First-principles data

compound & space group & case & functional & result \\
\hline
Nb$_{7}$Sn & Fmmm, orthorhombic & - & r²SCAN & net magnetization 0.00 μB/atom \\
Cu$_{5}$Al$_{6}$ & Immm, orthorhombic & (001) surface plane & r²SCAN & workfunction 4.50 eV \\